Calculated properties

crystal; symmetry; case; theory; result
MgNiSi; Pnma; -; LDA; D(E) averaged from about 0.4 eV below to about 0.4 eV above E_F 0.371 states/eV per atom
Cr2Ti3CN4; No. 160; Sn replacing Ti (site 3 of 3), 1 in 12; PBEsol+DMFT; "largest persistent d-electron local moment in the paramagnet 2.615 μ_B; max. d-shell μ_inst 2.899 μ_B"